DFT results

Task: estimate the r²SCAN+rVV10 result for Ca3PtSb2 (Pnma).
Answer: ⟨V_Bader⟩(Ca) 15.2 Å³, ⟨V_Bader⟩(Pt) 30.4 Å³ and ⟨V_Bader⟩(Sb) 43.9 Å³

Q: What does r²SCAN+rVV10 give for Sc12Ir3Br16 (P-1)?
A: The ⟨V_Bader⟩(Sc) is 11.4 Å³, the ⟨V_Bader⟩(Ir) is 31.1 Å³ and the ⟨V_Bader⟩(Br) is 37.7 Å³.

Task: estimate the r²SCAN+U result for Lu2V2O7 (P1).
Answer: ⟨V_Bader⟩(Lu) 12.5 Å³, ⟨V_Bader⟩(V) 8.0 Å³ and ⟨V_Bader⟩(O) 16.0 Å³

Task: estimate the r2SCAN result for SrPt6Au6 (Immm).
Answer: ⟨V_Bader⟩(Sr) 16.7 Å³, ⟨V_Bader⟩(Pt) 17.4 Å³ and ⟨V_Bader⟩(Au) 19.1 Å³

Task: estimate the r²SCAN+U result for Sr2NdCu2GaO7 (Ima2).
Answer: ⟨V_Bader⟩(Sr) 16.4 Å³, ⟨V_Bader⟩(Nd) 15.3 Å³, ⟨V_Bader⟩(Cu) 9.9 Å³, ⟨V_Bader⟩(Ga) 9.6 Å³ and ⟨V_Bader⟩(O) 13.7 Å³

Q: What does r2SCAN give for Y3ONSe2 (C2/m)?
A: The ⟨V_Bader⟩(Y) is 14.5 Å³, the ⟨V_Bader⟩(O) is 14.6 Å³, the ⟨V_Bader⟩(N) is 19.0 Å³ and the ⟨V_Bader⟩(Se) is 34.2 Å³.

Q: What does r²SCAN+rVV10 give for Sr2MgAu3Sb4 (P-4m2)?
A: The ⟨V_Bader⟩(Sr) is 20.8 Å³, the ⟨V_Bader⟩(Mg) is 7.2 Å³, the ⟨V_Bader⟩(Au) is 28.0 Å³ and the ⟨V_Bader⟩(Sb) is 31.8 Å³.

Q: What does r2SCAN give for Ag2ZnAl (P4/mmm)?
A: The ⟨V_Bader⟩(Ag) is 19.7 Å³, the ⟨V_Bader⟩(Zn) is 13.1 Å³ and the ⟨V_Bader⟩(Al) is 10.3 Å³.